Simulation summary

- AlB3N4 [P-43m], -1.5% uniaxial strain parallel to [110]: DFT-r2SCAN volume 6.9 Å³ per atom